[RPBE at r2SCAN's lattice] gallium(III) nitride (GaN), P_N–Be_Ga, Cs-symmetric defect, net charge 0: interatomic distance d_Be–N from the defect Be, averaged over 3 adjacent N atoms = 1.726 Å
[RPBE-D3//r2SCAN+rVV10] Ru(EtCp)2 adsorbed on bare MgO(100), coverage 0.71 per nm², intact (remark: not checked against measurements): electronic adsorption energy ΔE_ads, exothermic negative = -1.17 eV
[HSE06 hybrid DFT] β-Ga2O3 (space group C2/m), Ca on Ga's site next to Zr on Ga's site, charge +1, spin 1/2, on the Ga site with 6 O at a mean 2.00 Å and the Ga site with 6 O at a mean 2.00 Å, about C1 symmetry, nucleus: O with 3 Ga at 1.86 to 1.95 Å, 2.74 Å from the atom with the most spin: a_iso(¹⁷O) = -8.91 MHz, ¹⁷O dipolar hyperfine coupling T (A∥ = a_iso + 2T) = -7.95 MHz, quadrupolar coupling constant χ of oxygen-17 = 6.73 MHz, asymmetry parameter of the electric-field-gradient (EFG) tensor = 0.14, atomic spin population (Voronoi partitioning) = 0.043 electrons, s-orbital spin population in the atom's PAW sphere = 0.001 electrons
[DD-r2SCAN] diamond-cubic Ge (space group Fd-3m), Ga on Ge's site next to N on Ge's site, in its lowest form at each charge: (−/2−) charge transition level above the VBM = 0.63 eV, ∂(ε(-1/-2) − E_VBM)/∂P = 30 meV/GPa, pressure coefficient of the energy separation from the (-1/-2) level up to the CBM = 18 meV/GPa
[HSE06 hybrid DFT] silicon carbodiimide nitride (Si2CN4) (space group Aea2), Ta_C center (remark: a further charge may be stable; this method missed its lab check): highest stable defect charge state = 2 e
[r2SCAN+rVV10] (101) face of α-cristobalite (SiO2) bearing 4.9 single silanols (≡Si–OH) per square nanometre, reaction O-H* + SiHMe(OEt)2 → O-SiHMe(OEt)* + EtOH (first ligand exchange), slab area 1.63 nm² per cell: saddle-point distance R(H···O) of the bond formed in the reaction = 1.14 Å, saddle-point distance R(Si···O) of the bond formed in the reaction = 2.02 Å, saddle-point distance R(O···H) of the bond broken in the reaction = 1.28 Å, saddle-point distance R(Si···O) of the bond broken in the reaction = 1.80 Å, lower bound on the imaginary barrier frequency ω‡ = 692 cm⁻¹
[HSE06 hybrid DFT] O-site N near the a-HfO2/a-In3GaZn2O8 interface, d = 0.5 Å from interface 1 into a-In3GaZn2O8, first shell 1 Ga / 1 Hf / 1 Zn (remark: one site in one model; a metastable level; the glass itself may hold the carrier; this method missed its lab check): Et − Ev (+1/0), a-In3GaZn2O8 = 1.28 eV, trap level (+1/0) below EC of a-In3GaZn2O8 = 0.99 eV, Et − Ev (+1/0), a-HfO2 = 1.67 eV, trap level (+1/0) below EC of a-HfO2 = 3.88 eV
[r2SCAN+rVV10] pristine p(2×2)-reconstructed Si0.5Ge0.5(100) slab with tilted dimers after H adsorption at 6.5 per nm², reaction H(g) → H(surface), 1.23 nm^2 surface supercell (remark: this method missed its lab check on metals; one random arrangement of the alloy): avg. reaction energy, zero to current coverage = -3.19 eV
[ωB97M-V//ωB97X-D3(BJ)] gaseous Hf(SiH3)(NMe2)3, name: tris(dimethylamido)(silyl)hafnium (remark: not checked against measurements; the ion is at best metastable): vertical detachment energy (VDE) of the anion = 0.41 eV
[r2SCAN+rVV10] Pca2_1 Hf0.5Zr0.5O2(111) ferroelectric capacitor with Ir(111) electrodes under short-circuit boundary conditions, 6 cation planes thick, ordered alloy, fcc Ir strained to fit the film, abrupt single-domain model, polarization counted from cubic fluorite, polarized from bottom to top, with one O vacancy just under cation plane 2 from the bottom (by its place in the cubic fluorite), on a site that is fourfold in the bulk, one per 45 Å², neutral cell, planes counted from the interface that the polarization points away from (remark: not checked against measurements): ΔE_band relative to EF at cation plane no. 1 (defective − defect-free) = -0.18 eV, ΔE_band relative to EF at cation plane no. 2 (defective − defect-free) = -0.04 eV, ΔE_band relative to EF at cation plane no. 3 (defective − defect-free) = -0.02 eV, ΔE_band relative to EF at cation plane no. 4 (defective − defect-free) = 0.15 eV, ΔE_band relative to EF at cation plane no. 5 (defective − defect-free) = 0.11 eV, ΔE_band relative to EF at cation plane no. 6 (defective − defect-free) = 0.06 eV
[PW6B95-D3(BJ)//ωB97X-D3(BJ)] gaseous WH2(PH2)Cp: E(triplet) − E(singlet) = 31.6 kJ mol⁻¹
[harmonic transition-state theory on RPBE//rev-vdW-DF2] Pt(111) surface step *Pt(acac)2 → *Pt(CH3C(O)CHC(CH2)O)(acac) + *H, acac: acetylacetonate (remark: the reactant is unbound in this method, so this means little): log10 kf(200 °C) in s⁻¹ = 1.9, log10 kf(300 °C) in s⁻¹ = 3.7, log10 kf(400 °C) in s⁻¹ = 4.9
[HSE06 hybrid DFT] zinc(II) selenide (ZnSe), Ge_Zn center, M_tot = 1 μ_B at q = +1, M_tot = 0 μ_B at q = 0 (remark: such energies were too low in their lab check): vertical PL energy, conduction band electron captured by the defect at q = +1 = 0.67 eV, vertical defect-to-conduction-band transition energy, initial charge 0 = 1.53 eV, vertical optical emission energy, defect to valence band, charge 0 before capture = 0.89 eV, vertical excitation energy from the VBM to the defect level, initial charge state +1 = 1.76 eV
[BEEF-vdW on rescaled rev-vdW-DF2 geometries] Rh in place of one Ti atom 3.1 Å below the Si/Ti-terminated TiSi(210) surface, axes b < c < a (remark: the same calculation in rev-vdW-DF2 missed its lab check on pure metals): substitution energy of Rh for Ti relative to bulk Rh and bulk Ti = 1.07 eV, impurity segregation energy, E(this site) − E(same site type 5.1 Å deep) = -0.07 eV
[ωB97X-D3(BJ)] reactant complex of the gas-phase abstraction Sc(MeCp)3 + OH → Sc(cyclo[C(CH2)CHCHCHCH])(MeCp)2 + H2O, 2S+1 = 2: entropy minus the summed entropies of the isolated reactants, all at 1 bar and 298 K = -121.9 J/(mol K), length of the extra scandium-oxygen bond connecting the two reaction partners = 1.95 Å, Mayer bond order of the additional Sc–O bond between the two reactants = 1.03, sum of Hirshfeld charges on the atoms of the first reactant = 0.30 e, net spin population on the first reactant fragment = 1.00
[HSE06 hybrid DFT] near-interfacial V_O in an amorphous Al2O3/SiO2 bilayer, both layers amorphous, d_int = 1.2 Å (in a-Al2O3, from interface #1) (remark: one site in one model; a metastable level; includes a wider rearrangement of the stack; an unsure charge correction; a lower structure may be missing; this method missed its lab check): Et − Ev (+2/+1), a-Al2O3 = 4.40 eV
[PBEsol on r2SCAN+rVV10 geometries] m-HfO2 (-101) slab in vacuum (P21/c, 8 cation layers), 3 NH3 adsorbed on each surface per 35 Å² cell (remark: not checked against measurements): specific surface energy (mean of both faces, relative to the crystal and free NH3 at 0 K) = 0.18 J/m2, E − E_ref (ref.: bulk monoclinic P21/c with isolated NH3 at 0 K) = 49.7 meV per cation
[LAK on r2SCAN geometries] amorphous phase of In-Ga-Zn-O with 3:2:1 cation stoichiometry, In atom (bonded to 5 O; to 6 O without the defect; 2.33 Å from the defect) at an O vacancy (charge +2; the missing O was bonded to 3 In and 1 Zn; nearest metals In at 2.3 Å, In at 2.3 Å, Zn at 2.5 Å, In at 2.5 Å and Ga at 3.4 Å) (remark: such values missed their lab check, which had only other elements; a learned potential made the glass; includes a lasting rearrangement of the glass): indium-115 quadrupolar coupling C_Q = 154 MHz
[r2SCAN meta-GGA] amorphous In-Zn-O with In:Zn = 1:3, O atom (of a hydroxyl; neighbours Zn at 2.05 Å (which has 4 O), In at 2.23 Å (6 O), In at 2.27 Å (4 O); H at 0.974 Å; 0.97 Å from the defect) at interstitial H (charge -1; as a hydroxyl; nearest metals In at 2.6 Å, Zn at 2.7 Å, In at 2.7 Å, Zn at 2.9 Å and Zn at 2.9 Å) (remark: such values missed their lab check; a learned potential made the glass; it may ionize in a larger cell; metals trap two of the electrons, and in HSE06 such forms are almost never as stable as charge +1; includes a lasting rearrangement of the glass): ¹⁷O quadrupolar coupling constant C_Q = -5.87 MHz, EFG tensor asymmetry = 0.22
[r2SCAN+rVV10] polar o-phase (Pca21) Hf0.5Zr0.5O2 (111) film with 10 layers of metal ions and vacuum on both sides, adsorbed OH⁻/H⁺ pairs at 1 per 45 Å² (anion on the positive face, cation on the negative), alternately stacked Hf and Zr planes, polar direction parallel to c (remark: not checked against measurements): cation interlayer relaxation Δd_7,8 vs. bulk (counted from the P+ surface) = 0.0 %, cation interlayer relaxation Δd_8,9 vs. bulk (counted from the P+ surface) = 0.1 %, cation interlayer relaxation Δd_9,10 vs. bulk (counted from the P+ surface) = -0.4 %
[r2SCAN with semicore states] amorphous Ga-Zn-O with Ga:Zn = 1:2, Zn atom (bonded to 4 O at 1.88 to 2.14 Å), defect-free quenched configuration #6 (remark: such values missed their lab check; a learned potential made the glass): ⁶⁷Zn NQCC (C_Q) = 27.6 MHz
[binary-encounter-Bethe (BEB) theory on G0W0 levels//ωB97X-D3(BJ)] gaseous SnFI, name: fluoroiodotin (remark: this method missed its lab check): maximum of the total ionization cross section σ_ion(E) for electron collisions = 10.5 Å²
[ωB97M-V//ωB97X-D3(BJ)] reactant complex of the gas-phase addition Mo((CH3)3CN)2Cl2 + NH3 → Mo((CH3)3CNH)((CH3)3CN)(NH2)Cl2, S = 0 (remark: not checked against measurements): ΔH(298 K) relative to separated reactants = -69.2 kJ mol⁻¹
[harmonic transition-state theory on RPBE//rev-vdW-DF2] the reaction cyclo[CH(SiI2)CHCHCHCH]* → cyclo[CH(SiI)CHCHCHCH]* + I* on Si/Ti-terminated Ti5Si3(0001) (remark: the program warned about an electronic state; the surface itself rearranges): lg(k_rev/s⁻¹) at 300 °C, site-normalised, unit coverages = -3.3
[PBEsol on HSE06 geometries] corundum (aluminum oxide), W_i center, charge +2, spin 1, about S6 symmetry, nucleus: Al with 6 O at 1.82 to 2.00 Å, 3.71 Å from the atom with the most spin, mean of 6 alike: e²qQ/h of ²⁷Al = -3.01 MHz, atomic spin population (Voronoi partitioning) = 0.003 electrons
[LAK on r2SCAN geometries] amorphous Ga-Zn-O with Ga:Zn = 1:1, Zn atom (bonded to 4 O at 1.89 to 2.02 Å), defect-free quenched configuration #6 (remark: such values missed their lab check; a learned potential made the glass): ⁶⁷Zn NQCC (C_Q) = 20.6 MHz
[r2SCAN meta-GGA] Ni at the coherent Rh(111)/Ru(0001) interface, one impurity atom per 0.75 nm², near-coincidence match of 1:1 surface cells, in-plane rotation 0°, misfit accommodated by straining the ruthenium -0.6% and -0.6% (remark: not checked against measurements; an idealized interface, with no sites tried inside the Ru; the host has moments that may be an artifact; the conductor would break within itself first): free-surface segregation energy E_seg (substitutional site in bulk Rh → Ru fracture surface, negative if bound) = 0.54 eV
[optB86b-vdW on r2SCAN geometries] trimolybdenum silicide (Mo3Si) (space group Pm-3n), Nb_i center (remark: not checked against measurements; it pushes an atom of Mo off its site): heat of solution of Nb from bulk niobium = 6.99 eV
[RPBE//r2SCAN+rVV10] SnF4(001), reaction Sn(tfac)3* + F* → Sn vacancy + SnF(tfac)3(g) (tfac = trifluoroacetylacetonate) at a top Sn atom (originally bonded to 6 F), 1.65 nm² cell (remark: not checked against measurements; a state may be metastable; crowded by its periodic images): etch product desorption energy = -0.39 eV
[r2SCAN meta-GGA] amorphous Ga-Zn-O with Ga:Zn = 1:5, Zn atom (bonded to 4 O and 1 H; to 4 O without the defect; 2.23 Å from the defect) at an O vacancy holding one H (charge -1; as H on metal; the missing O was bonded to 2 Ga and 1 Zn; nearest metals Ga at 1.4 Å, Ga at 1.6 Å, Zn at 1.7 Å, Zn at 3.2 Å and Zn at 3.3 Å) (remark: such values missed their lab check; a learned potential made the glass; it may ionize in a larger cell; metals trap two of the electrons, and in HSE06 such forms are almost never as stable as charge +1): ⁶⁷Zn NQCC (C_Q) = 18.5 MHz, EFG tensor asymmetry = 0.28
[PBEsol on rescaled r2SCAN geometries] excess carbon atom in a-Al60Ti40, in one cell, at the most stable site, with nearby atoms Ti 2.00, Ti 2.03, Al 2.14, Ti 2.15, Ti 2.18, Ti 2.25 Å away, without zero-point energy (remark: not checked against measurements; a learned potential made the glass): solution energy per atom at the lowest-energy site, referenced to diamond = -1.01 eV
[r2SCAN+rVV10] rock salt AlN with B on 4.17% of the cation sites and Y on 4.17% of the cation sites, stress-free, one quasi-random Al44B2Y2N48 cell (remark: this method missed its lab check): energy relative to the wurtzite phase = 352.9 meV per formula unit